Calculated properties

r²SCAN+rVV10 predicts that GeAsP [P1] has a hole effective mass at 6° from the c axis of 0.23 m_e, a m* of holes at 6° from the normal to (100) of 0.37 m_e and a hole effective mass at 8° from the b axis of 1.3 m_e.

r2SCAN meta-GGA predicts that Ni$_6$Fe$_2$Cr [Fmmm] has a cell volume per atom of 11.0 Å³ per atom.

r2SCAN meta-GGA gives PtIr$_5$Rh$_4$ [C2/m] a computed energy gap of 0.00 eV.

r2SCAN meta-GGA gives HfAs$_2$O$_7$ [C2/c] a computed energy gap of 4.74 eV.